Computed values

formula, space group, case, theory, remark, result, experiment
TiFe2Al, Fm-3m, "(110) surface, 8.1 Å film", TM, doubtful, magnetization M 0.44 μ_B/atom, -
tetragonal CuNi₂Co, P4/mmm, -, PBEsol+SOC, -, D(E) averaged from about 0.2 eV below to about 0.2 eV above EF 0.831 states/eV per atom; largest local magnetic moment (spin contribution) 1.660 Bohr magnetons; maximum absolute site-resolved orbital moment m_orb 0.065 Bohr magnetons, -
Nb6Ni7, R-3m, "(10-11) surface, 12.4 Å film", DFT (r2SCAN), -, D(E) averaged from about 0.2 eV below to about 0.2 eV above EF 1.063 states/eV per atom, -
rhombohedral Ag₂Pt₃, R3̄m, "(0001) surface plane, film thickness 11.7 Å", DFT (PBEsol), -, surface energy γ 1.43 J/m^2, -
trigonal Cd₃MgSeTe₃, P3m1, "(112̄0) surface plane, film thickness 6.8 Å", DFT (r2SCAN), -, ionisation energy 5.85 eV, -
monoclinic Bi₃Ra₂SbO₁₂, C2, -, PET-MAD-S 1.6 (machine-learned potential), -, average volume per atom 17.4 Å³/atom, -
orthorhombic ZrCuNaTe₃, Pnma, "(100) surface plane, film thickness 14.7 Å", HISS, -, calculated band gap 0.76 eV, -
monoclinic MoW₃S₇Se, Pm, "isolated sheet, 2-layer slab", PET-OMat-S+D3(BJ) (machine-learned potential), -, cleavage energy Ecl 0.55 J/m^2, -
orthorhombic Cu₂GeS₂Se, Imm2, "(010) surface plane, film thickness 22.4 Å", DFT-LDA, doubtful: it includes the strain energy of another functional's geometry, surface energy γ 0.64 J/m^2, -
orthorhombic CoGeTe, Pbca, -, LC-ωPBE, doubtful, calculated largest Eg near the Fermi energy 4.967 eV; calculated E_LUMO − E_HOMO 4.967 eV, "band gap 0.6 eV (orthorhombic, approximate)"
monoclinic Mo₄W₂TaTi₂, C2/m, -, DFT (r2SCAN), -, E_f -0.12 eV atom⁻¹, -
Ti4TaRu3Al2, P4mm, "(110) surface, 8.5 Å film", DFT (r2SCAN), -, D(E) averaged from about 0.2 eV below to about 0.2 eV above EF 0.599 states/eV per atom, -
orthorhombic Mo₆Ta₅Hf, Immm, "(001) surface plane, film thickness 13.6 Å", hybrid DFT (HSE06), doubtful: it includes the strain energy of another functional's geometry, surface energy γ 2.94 J/m^2, -
CaTi2In4, I4/mmm, -, PET-OMat-S (machine-learned potential), -, bulk modulus 60 GPa, -
monoclinic NiRh₂YB, P2/m, "O substituting for B (O_B), substitution level 1/6", DFT (r2SCAN), -, lattice parameter a 3.963 Å; b 4.198 Å; cell length c 4.201 Å; average bond length at the dopant site (6 nearest neighbors) 2.089 Å; relative change in mean atomic volume 0.677 %, -
Sr3Ca4, I4/mmm, "(001) surface, 15.1 Å film", DFT (r2SCAN), -, surface energy γ 0.38 J/m^2, -
Au5Sn, R32, "In substituting for Au (next to 10 Au and 2 Sn), 1 in 20", SOGGA, doubtful, D(E) averaged from about 0.4 eV below to about 0.4 eV above EF 0.256 states/eV per atom, -
CdZn4Te5, Cm, "Li substituting for Cd, 1 in 5", DFT (r2SCAN), -, lattice parameter a 14.50 Å; b 4.361 Å; cell length c 10.71 Å; average bond length at the dopant site (4 nearest neighbors) 2.705 Å; relative change in mean atomic volume -0.820 %, -
monoclinic PbGe₂Br₆, C2/m, "isolated sheet, 3-layer slab", DFT (r2SCAN), -, EA 4.14 eV, -
monoclinic Pd₃Mg₂As₂, C2/m, "neutral antisite Pd on the Mg sublattice (Pd_Mg), 28-atom simulation cell, with respect to the elemental phases", DFT (PBEsol), -, defect formation enthalpy ΔHf 0.79 eV, -
rhombohedral SnIn₂CaO₆, R3, "neutral missing In atom (v_In) (site 1 of 2), 30 atoms per supercell", DD-r2SCANH, -, M_tot per cell 3 Bohr magnetons, -
tetragonal Co₂SrPAs, I4mm, "(100) surface plane, film thickness 5.7 Å", rMS-RPBEl, -, magnetization M 0.25 μ_B/atom, -
monoclinic VFrTe₂, C2/c, "Cs substituting for Fr (Cs_Fr), Cs doping level: 25%", MS-PBEl, -, M_tot per cell 8 Bohr magnetons; largest local magnetic moment (spin contribution) 2.059 Bohr magnetons, -
trigonal Ga₆PAs₅, P31m, "neutral missing As atom (v_As) (site 1 of 2), 36 atoms per supercell", DFT (r2SCAN), doubtful, M_tot per cell 0.250 Bohr magnetons; largest local magnetic moment (spin contribution) 0.033 Bohr magnetons, -
trigonal Sn₇Ti₁₀, P3̄1m, -, SG4, -, D(E) averaged from about 0.4 eV below to about 0.4 eV above EF 0.883 states/eV per atom, -
In5AlAs4Sb2, P1, "Sn substituting for Sb (next to 1 Al and 3 In), 1 in 4", DFT-LDA, doubtful: it includes the strain energy of another functional's geometry, ΔE_sub 0.72 eV, -
monoclinic TiGeO₄, P2₁/c, "(001) surface plane, film thickness 9.8 Å", PBEsol+U, doubtful: it includes the strain energy of another functional's geometry, surface energy γ 1.42 J/m^2, -
La2O3-type U₂N₃, -, "(101̄1) surface plane, film thickness 8.3 Å", DFT-LDA, -, D(E) averaged from about 0.2 eV below to about 0.2 eV above EF 1.664 states/eV per atom; spin polarization near the Fermi level 64.47 %; largest local magnetic moment (spin contribution) 1.131 Bohr magnetons, -
tetragonal PtMg₂SrSi, I4mm, "(100) surface plane, film thickness 4.4 Å", hybrid DFT (HSE06), doubtful: it includes the strain energy of another functional's geometry, surface energy γ 0.94 J/m^2, -
K5PdO2Br, P4/mmm, "Cs substituting for K (10-fold site), 1 in 20", SevenNet-l3i5 (machine-learned potential), -, ΔE_sub 0.10 eV, -
tetragonal Al₄IrCaSi₂, P4/mmm, "neutral antisite Si on the Al sublattice (Si_Al), 32 atoms per supercell", r2SCAN+SOC, -, D(E) averaged from about 0.4 eV below to about 0.4 eV above EF 0.207 states/eV per atom, -
A-site-ordered perovskite Cu₃Mn₄GdO₁₂, -, "neutral antisite Cu on the Mn sublattice (Cu_Mn), 40-atom simulation cell, with respect to the elemental phases", DFT (PBEsol), -, defect formation enthalpy ΔHf 3.32 eV, -